According to ωB97M-V//r²SCAN+rVV10, Cl2 adsorbate on bixbyite Y2O3(111) bearing 3.1 bridging F per nm² from fluorination (molecular adsorption, coverage 0.52 nm⁻²) (remark: not checked against measurements; partly dissociated, with a bond stretched by over 18%; at best metastable, as a reacted form is lower in r2SCAN+rVV10) has an adsorption energy, negative when adsorption is favourable of -0.38 eV.
At the rev-vdW-DF2 level, CHCCO/Rh(100) shows a smallest bond length between C of the adsorbate and Rh of the surface of 2.03 Å, a d_C–H of the adsorbed species of 1.10 Å, a d_max(C-C) within the adsorbate of 1.43 Å and a d_C–O of the adsorbed species of 1.19 Å.
According to r²SCAN ΔSCF, the (La_Sr–V_O) defect complex in antiferrodistortive strontium titanium oxide (charge +3, on the O site with 2 Ti at 1.96 Å and 4 Sr at 2.67 to 2.85 Å, atom: Sr with 12 O at 2.62 to 3.07 Å, 4.8 Å from the defect) (remark: such values missed their lab check, which had only other elements) has an EB(Sr 3d) − EB(Sr 3d, perfect crystal) of 0.07 eV, an initial-state contribution to the Sr 3d core-level shift relative to the perfect crystal of 0.05 eV and a ΔEB(Sr 3d) due to final-state effects (vs. the pristine host) of 0.02 eV.
According to DD-r²SCAN, Cr on Ti's site in anatase TiO2 [I41/amd] (net spin 2 μB at charge +2 and 1 μB at charge +1) (remark: the same atoms are lower as another defect; the spin is unsure) has a ΔQ (+2/+1) of 2.32 amu^½ Å and a largest atomic displacement between the +2 and +1 charge states of 0.20 Å.
According to r²SCAN+rVV10, a surface Cu atom (bonded to 9 Cu, and to O of the adsorbate; 0.1 Å above the adsorbate-free surface's top heavy atom; one of 3 alike) beside the adsorbed product of the step H2O → OH* + H* (H2O dissociates at a bond to H) on bare Cu(111) (coverage 1.14 per nm²) (remark: the product may have lower forms) has a shortest Cu-Cu bond distance of 2.45 Å, a longest Cu-Cu bond distance of 2.68 Å and a substrate–adsorbate bond distance d(Cu–O) of 2.00 Å.
At the HSE06-D3(BJ)//r²SCAN+rVV10 level, the etch step ClF3(g) → ClF (near the surface, with no covalent bond to it) + F (on 1 Hf and 1 O) + F (on 2 Hf) (ClF3 breaking its Cl-F bond) on HfO2(001) (monoclinic phase, bare surface) (A = 1.06 nm² per surface cell) (remark: not checked against measurements; the surface is metastable, as it has a lower form) shows a reaction energy of the same dissociation from separated reactants to the lowest-energy product found (bonding may differ from the equation) of -2.59 eV.
At the r²SCAN with half a core hole level, an O atom (neighbours Ga at 1.85 Å (which has 5 O), Ga at 1.94 Å (5 O), In at 2.14 Å (6 O)) in amorphous ternary oxide containing indium and gallium in a mole ratio of 1 to 2 (sample 3, generated by quenching, no defect introduced, smeared by 1 eV, energy axis anchored to the peak position measured for ZnO) (remark: such values missed their lab check; a learned potential made the glass) shows an O K-edge absorption threshold (taken at a cross-section of 0.25 Mb) of 532.10 eV, a centre of gravity of the oxygen K-edge X-ray absorption spectrum over 528–548 eV of 539.16 eV, an oxygen K-edge absorption peak energy (1st of 3 peaks) of 534.3 eV, an energy position of oxygen K-edge XANES peak 2 of 3 of 540.3 eV and an O K-edge absorption peak energy (3rd of 3 peaks) of 543.4 eV.
According to DFT (PBEsol), In randomly substituted for Al in scandium trialuminide (Al3Sc) [Pm-3m, #221] (25.0 defects per 100 lattice sites, i.e. 33% of the Al sublattice) has a N(EF) of 0.38 states/(eV atom).
At the rev-vdW-DF2//r²SCAN+rVV10 level, the reaction N-H* + Cu(dmap)2 → N-Cu(dmap)* + Hdmap (first ligand exchange; dmap = 1-dimethylamino-2-propoxo) on β-Si3N4(0001) substrate with reactive-site densities of 6.0 NH2/nm² and 6.0 NH/nm² (lateral cell area of 1.50 nm²) (remark: not checked against measurements) shows an E_ads of the unreacted molecule (negative = bound) of -0.77 eV, an E(separated products) − E(separated reactants) of 0.42 eV, a reaction energy from separated reactants to separated products, best site found of 0.09 eV, an E(adsorbed products) − E(separated reactants), before desorption of 0.15 eV and an E_des of the gaseous product of 0.27 eV.
At the PBEsol ΔSCF on HSE06 geometries level, an N atom (bonded to 3 Si at 1.74 to 1.80 Å; 1.5 Å from the defect's centre; 4.6 Å into the amorphous Si2N2O from the interface) at an N vacancy (charge +1; 4.6 Å into the amorphous Si2N2O from the interface) in a stack of Si2N2O on Si(001) (remark: atoms' shifts narrowly missed their lab check; one small model of the interface) shows a N 1s core-level shift relative to the same atom in the defect-free structure of 1.02 eV, a N 1s core-level shift in the initial-state approximation, with respect to the same atom in the absence of the defect of 1.19 eV and a final-state relaxation contribution to the N 1s BE shift vs. the same atom with no defect of -0.17 eV.
According to PBE0-D3(BJ)//ωB97X-D3(BJ), WOF4 + Si2Cl6 → WO(SiCl3)F3 + SiCl3F (silylation, gas phase) (remark: not checked against measurements) has a ΔH‡ (298 K, singlet path, vs. separated reactants) of 161.6 kJ mol⁻¹.
According to HSE06 on r²SCAN geometries, an Ir atom inserted into amorphous TiO2 (net charge +3, Fermi energy at midgap, cell average over ground-state sites) (remark: not checked against measurements; a learned potential made the glass) has a dissolution energy with respect to a free Ir atom of -6.84 eV.
At the r²SCAN+rVV10 level, a wurtzite Zn0.67Mg0.33O(0001) film sandwiched between Ir-terminated IrAl(001) electrodes under short-circuit conditions (8 cation monolayers (ML), ordered zigzag-chain arrangement of the rarer cation, CsCl-type IrAl lattice-matched to the film by strain, ideal abrupt interfaces, one domain, counting starts at the interface at the tail of P) (remark: not checked against measurements; the electrode is strained by up to 6.2%) shows an out-of-plane polar off-centering of cations relative to anions in cation plane 7 of 0.62 Å and an out-of-plane polar off-centering of cations relative to anions in cation plane 8 of 0.70 Å.
At the rev-vdW-DF2 level, the reaction Ru(C6H6)(tmm)* + O* → Ru(cyclo[CCHCHCHCHCH])(tmm)* + OH* on Ru(0001) precovered with 10.1 O per nm² (1.59 nm² cell, tmm: trimethylenemethane) (remark: this method missed its lab check on clean surfaces' barriers; only an estimate, as no saddle converged; the clean surface's cell may differ in width) shows a transition-state destabilisation relative to the clean surface, both energies referenced to the gas (positive = less stable) of 1.14 eV.
At the HSE06 on r²SCAN geometries level, a Zn atom (bonded to 4 O; 3.93 Å from the defect) at interstitial H (charge -1; as a hydroxyl; nearest metals Zn at 2.2 Å, Zn at 2.2 Å, Zn at 2.6 Å, In at 2.7 Å and In at 2.9 Å) in amorphous ternary oxide containing indium and zinc in a mole ratio of 1 to 2 (remark: such values missed their lab check; a learned potential made the glass; it may ionize in a larger cell; metals trap two of the electrons, and in HSE06 such forms are almost never as stable as charge +1) shows a C_Q(⁶⁷Zn) of 17.7 MHz.
According to rev-vdW-DF2, the reaction Ni(CH2CHCH2)2* → Ni(CH2CHCH2)(CH2CHCH)* + H* on Al-terminated NiAl(100) (remark: this method missed its lab check) has an activation barrier relative to the adsorbed reactant of 0.75 eV and an energy of the activated complex relative to the reactant in the gas phase of -2.95 eV.
At the r2SCAN meta-GGA level, an O atom (neighbours Zn at 1.94 Å (which has 4 O), Zn at 1.97 Å (4 O), In at 2.08 Å (5 O), Zn at 2.47 Å (5 O); 3.86 Å from the defect) at an O vacancy (charge +2; the missing O was bonded to 1 In and 3 Zn; nearest metals Zn at 1.9 Å, Zn at 2.1 Å, In at 2.5 Å, Zn at 2.6 Å and Zn at 3.1 Å) in amorphous oxide with a metal composition of In:Ga:Zn = 2:1:3 (remark: such values missed their lab check; a learned potential made the glass) shows a ¹⁷O quadrupolar coupling constant C_Q of 4.41 MHz and a quadrupolar asymmetry parameter ηQ of 0.68.
According to rev-vdW-DF2, HCOOH* → HCO* + OH* on Mo(110) precovered with 6.2 O atoms/nm² (lateral cell area: 1.12 nm²) (remark: this method missed its lab check on clean surfaces' barriers; the layer rearranges into a higher form than its reference, and a lower one may exist; any barrier to entering the layer is left out) has an energy of the activated complex relative to the reactant in the gas phase of -0.97 eV.
At the r²SCAN+rVV10 level, Sn-doped antipolar orthorhombic Pbca HfO2 with 6.25% of the cation sites occupied by Sn (Hf30Sn2O64 SQS supercell, one configuration, matched to the polar phase's (001) plane at -2% biaxial strain, own lowest-energy orientation) shows an average Bader charge of Sn of 2.60 e, an average Bader charge of Hf of 2.73 e and an average Bader charge of O of -1.36 e.
According to PBE0-D3(BJ)/SMD//B3LYP-D4, Si-Si scission by HF(aq) (Si model cluster: Si(SiH3)(OH)2-SiH3) (1 extra explicit H2O, 1 M etchant, associative mechanism) (remark: this method missed its lab check) has an effective activation Gibbs energy at 25 °C (maximum rise above the lowest preceding minimum, reactants included) of 93.6 kJ mol⁻¹ and a log10 k (Eyring, per bond, k in s⁻¹, 25 °C, 1 M etchant) of -3.6.
At the r²SCAN+rVV10 level, the polar Pca2₁ phase of Hf0.75Zr0.25O2 with 3.12 cat.% Ti (unstressed, a single quasi-random Hf23Zr8TiO64 supercell, uniform P reversal in which polar and spacer layers trade places) (remark: not checked against measurements) shows an E_reversed − E_initial (dopants fixed in place) of -0.6 meV per formula unit and a half of the polarisation reversal 2P_s along the c-axis of 53.9 μC cm⁻².
At the LAK on r²SCAN geometries level, a Zn atom (bonded to 4 O; 3.50 Å from the defect) at interstitial H (charge -1; as a hydroxyl; nearest metals Ga at 2.4 Å, Ga at 2.5 Å, Zn at 2.8 Å, Ga at 2.8 Å and Zn at 3.3 Å) in amorphous ternary oxide containing gallium and zinc in a mole ratio of 1 to 2 (remark: such values missed their lab check; a learned potential made the glass; it may ionize in a larger cell; metals trap two of the electrons, and in HSE06 such forms are almost never as stable as charge +1; includes a lasting rearrangement of the glass) shows a C_Q(⁶⁷Zn) of 38.6 MHz.
According to rev-vdW-DF2//r²SCAN+rVV10, the reaction BH3(g) + Cl* → BH2* + HCl(g) (exchange with a surface group; the two bonds swap partners) at a surface Si atom on Si(111)-Cl surface (lateral cell area of 1.15 nm²) (remark: not checked against measurements) has an E(separated products) − E(separated reactants) of 0.62 eV.
At the r²SCAN+rVV10//rev-vdW-DF2 level, the reaction Ni(tmeda)Cl* + Al(CH3)3Cl* → Ni(tmeda)(CH3)Cl* + Al(CH3)2Cl* on Al-terminated Ni2Al3(10-11) (tmeda: tetramethylethylenediamine) (remark: the same calculation in rev-vdW-DF2 missed its lab check) shows a reaction barrier referenced to the separately adsorbed reactants of 1.26 eV.